Calculated properties

When dolomite CaMg(CO3)2 (space group R-3) is calculated with revTPSS, the lattice parameter a is 4.830 Å and the cell length c is 16.045 Å. In experiments on it, a = 4.799, c = 15.986 Å (dolomite, partly cation-disordered by heat treatment at 1200 C).